Calculated properties

1. La2SnTe [R-3m]: r2SCAN bulk modulus B0 49 GPa